Computed values

1. FeCu4S5 [I-4, No. 82]: DFT (LDA) density of states within about 0.2 eV of the Fermi level 0.670 states/eV per atom, spin polarisation near the Fermi level 27.87 %, largest spin moment on one atom 2.617 μB
2. Ta2NbGe2 [P4/mbm, No. 127]: DFT-PBEsol density of states within about 0.2 eV of the Fermi level 0.599 states/eV per atom, shear modulus (Hill average) 100.3 GPa, Young's modulus (Hill average) 257.9 GPa, elastic constant C11 305.9 GPa, elastic constant C12 153.9 GPa, elastic constant C13 147.7 GPa
3. MnCoPd2Ni2 [P2/m]: AM05 density of states within about 0.2 eV of the Fermi level 1.133 states/eV per atom, spin polarisation near the Fermi level -31.42 %, largest spin moment on one atom 3.224 μB
4. TiMoMgC [P63mc, No. 186]: mTASK density of states within about 0.2 eV of the Fermi level 0.497 states/eV per atom
5. MgCd3Se4 [C2/m]: DFT-PBEsol density of states within about 0.2 eV of the Fermi level 0.148 states/eV per atom
6. NaMoF6 [Fm-3m, No. 225]: DFT (LDA) (remark: doubtful: the average over energy may be far from the value at the Fermi level itself, and can even change the other way) density of states within about 0.2 eV of the Fermi level 0.962 states/eV per atom
7. Cu2AuGaSe4 [I-42m, No. 121], +2% biaxial strain in the (100) plane: DFT (LDA) (remark: doubtful: the average over energy may be far from the value at the Fermi level itself, and can even change the other way) density of states within about 0.2 eV of the Fermi level 0.606 states/eV per atom
8. Ti4AuIn3 [P4/mmm]: DFT (r2SCAN) density of states within about 0.2 eV of the Fermi level 0.802 states/eV per atom
9. RhPd4Zn5 [P4/mmm]: DFT (LDA) density of states within about 0.2 eV of the Fermi level 0.279 states/eV per atom
10. Ta2Re4Mo [C2/m, No. 12]: r2SCAN-L density of states within about 0.2 eV of the Fermi level 0.727 states/eV per atom
11. NbMn4Co [F-43m, No. 216]: DFT (r2SCAN) density of states within about 0.2 eV of the Fermi level 0.707 states/eV per atom, spin polarisation near the Fermi level 24.13 %, largest spin moment on one atom 2.291 μB
12. CeSc2In3 [P4/mmm, No. 123]: DFT (LDA) density of states within about 0.2 eV of the Fermi level 1.619 states/eV per atom